crystal, symmetry, method, result
Sr6RhIr, C2/m, r2SCAN+rVV10, partial DOS of Sr 4d states at E_F per eV and Sr atom 0.53; partial DOS of Rh 4d states at E_F per eV and Rh atom 0.22; partial DOS of Ir 5d states at E_F per eV and Ir atom 0.20
MnFe2Co, I4/mmm, r2SCAN meta-GGA, density of states at the Fermi level 0.53 per eV per atom